Simulation summary

r2SCAN predicts that trigonal Pt3MoSi5 (P3m1, trigonal) has a mean atomic volume of 16.3 Å3/atom.